Simulation summary

Compound & Space group & Case & Functional & Remark & Result \\
\hline
Al2B3N6Sc & #8 & Zn at the Al position (site 2 of 2), 1-in-6 replacement & HSE06 & - & theoretical widest gap in the density of states around EF 2.824 eV; theoretical E_gap (HOMO-LUMO) 0.744 eV; net μ_spin per cell 1 μB; maximum local spin moment 0.217 μB \\
FeH2O5P & #15 & Mn at the Fe position, 1-in-4 replacement & r²SCAN+rVV10 & not the ground state; doubtful: the cell isn't fully relaxed & theoretical widest gap in the density of states around EF 1.333 eV; theoretical E_gap (HOMO-LUMO) 1.333 eV \\